Simulation summary

We ran r2SCAN+rVV10 on an isolated slab with 6 metal-atom layers built from bulk antipolar Pbca HfO2 in the (010) orientation (10.0 × 5.2 × 5.0 Å cell setting, -1.5% equibiaxial strain, adsorbate-free) (remark: this method missed its lab check) and found that its change from the bulk in the spacing between cation layers 1 and 2 (counted from the surface, mean of both faces) is 1.5 %, its change from the bulk in the spacing between cation layers 2 and 3 (counted from the surface, mean of both faces) is 0.5 % and its change from the bulk in the spacing between cation layers 3 and 4 (counted from the surface, mean of both faces) is -0.4 %.

We ran r2SCAN+rVV10 on a free-standing (111) slab of polar orthorhombic (Pca21) Hf0.5Zr0.5O2 with 5 cation layers (P along c, Hf and Zr ordered on alternate planes, F substituted for 4 O per 45 Å² on each face, 2 F per O removed) (remark: not checked against measurements) and found that its change from the bulk in the spacing between cation layers 1 and 2 (counted from the polarization's positive face) is 8.4 %, its change from the bulk in the spacing between cation layers 3 and 4 (counted from the polarization's positive face) is 0.9 % and its change from the bulk in the spacing between cation layers 4 and 5 (counted from the polarization's positive face) is 15.9 %.

When a free-standing (001) film of 6 cation layers cut from α-PbO2-type (Pbcn) SnO2 (indexed on a 4.7 × 5.7 × 5.2 Å cell, 2×1 cell, with 3 HF taken up on each face per 54 Å² cell) is calculated with r2SCAN+rVV10 (remark: not checked against measurements), the change from the bulk in the spacing between cation layers 1 and 2 (counted from the surface, mean of both faces) is 1.0 %, the change from the bulk in the spacing between cation layers 2 and 3 (counted from the surface, mean of both faces) is -0.1 % and the change from the bulk in the spacing between cation layers 3 and 4 (counted from the surface, mean of both faces) is 0.1 %.